crystal; symmetry; functional; result
SrAg2GaSi; C2; DFT-HSE06; average volume per atom 21.6 Å3/atom
Ga3NSbAs; Cc; DFT-HSE06; calculated band-gap energy 0.00 eV